| compound | space group | system | method | remark | result |
|---|---|---|---|---|---|
| AuAg4In (11-20) | P3m1, trigonal | 7.4-Å-thick slab | HSEsol | - | density of electronic states g(E) within roughly 0.2 eV on either side of the Fermi level 0.277 states/eV per atom |
| SrMg2Au4Al (10-10) | R-3m, rhombohedral | 5.2-Å-thick slab | PBEsol | - | density of electronic states g(E) within roughly 0.2 eV on either side of the Fermi level 0.439 states/eV per atom |
| MgScRhPd | - | film with its surfaces parallel to the (110) planes, thickness ≈ 11 Å | r2SCAN | - | density of electronic states g(E) within roughly 0.2 eV on either side of the Fermi level 0.457 states/eV per atom |
| Mn3FeNi2 | P4/mmm | - | LDA+SOC | - | density of electronic states g(E) within roughly 0.2 eV on either side of the Fermi level 1.207 states/eV per atom; maximum spin magnetic moment on a single atom 3.205 μB; maximum absolute m_orb over all atomic sites 0.045 μB |
| TiVAl2 | - | (100) film, about 8 Å thick ({110} on the underlying tetragonal axes), with Ga for the outermost Al | PBEsol | - | density of electronic states g(E) within roughly 0.2 eV on either side of the Fermi level 0.770 states/eV per atom |
| fluorite-type PtSn2 (110) | - | 4.6-Å-thick slab | vdW-DF3-opt1 | - | density of electronic states g(E) within roughly 0.2 eV on either side of the Fermi level 0.687 states/eV per atom |
| Pd5Ni (10-10) | R32, rhombohedral | 4.0-Å-thick slab | r2SCAN | - | density of electronic states g(E) within roughly 0.2 eV on either side of the Fermi level 0.921 states/eV per atom; spin polarisation in the vicinity of the Fermi level -58.10 %; maximum spin magnetic moment on a single atom 1.315 μB |
| HfPt2Cu | Pmmn | (001) surface, 9.6 Å film | BEEF-vdW | - | density of electronic states g(E) within roughly 0.2 eV on either side of the Fermi level 0.359 states/eV per atom |
| RhPt2Bi4 | - | film with its surfaces parallel to the (001) planes, thickness ≈ 12 Å, indices referred to the ordered cell, As substituted for the outermost Bi | HSE06 | - | density of electronic states g(E) within roughly 0.2 eV on either side of the Fermi level 0.406 states/eV per atom |
| Ba3MnSb2O6 (10-10) | P-3m1, trigonal | 15.0-Å-thick slab | HSE06 | - | density of electronic states g(E) within roughly 0.2 eV on either side of the Fermi level 0.107 states/eV per atom; spin polarisation in the vicinity of the Fermi level 6.42 %; maximum spin magnetic moment on a single atom 4.199 μB |
| hcp Ca | P63/mmc | (0001) surface, 9.6 Å film | OFR2 | doubtful | density of electronic states g(E) within roughly 0.2 eV on either side of the Fermi level 1.490 states/eV per atom |
| LaNiGeN | P4/nmm | (100) surface, 5.7 Å film | LDA | - | density of electronic states g(E) within roughly 0.2 eV on either side of the Fermi level 0.480 states/eV per atom |
| NbSiSe | P4/nmm, tetragonal | - | HISS+SOC | - | density of electronic states g(E) within roughly 0.2 eV on either side of the Fermi level 0.290 states/eV per atom |
| NbSn3S8 | C2/m, monoclinic | 2D sheet, layer count 1 | optB88-vdW | - | density of electronic states g(E) within roughly 0.2 eV on either side of the Fermi level 0.191 states/eV per atom |
| CaScTiPt2 (100) | I-4m2, tetragonal | 6.6-Å-thick slab | rev-vdW-DF2 | - | density of electronic states g(E) within roughly 0.2 eV on either side of the Fermi level 1.136 states/eV per atom |
| Ta2W4Mo | Cm | - | MGGAC | - | density of electronic states g(E) within roughly 0.2 eV on either side of the Fermi level 0.368 states/eV per atom |